## HfV2Rh9 [P-3m1]
DFT (LDA) results
remark: doubtful: it includes the strain energy of another functional's geometry
excess enthalpy over a mechanical mixture of Pm-3m VRh3 and Pm-3m HfRh3: 7.547 meV atom⁻¹